DFT results

According to PBEsol, CuAlSnTe4 (I-4) has a cell volume per atom of 30.3 Å^3/atom. At the PBEsol level, Ir2NiCuAl4 (Cmmm) (remark: without LO-TO splitting) shows a top zone-centre optical mode of 419 cm^-1.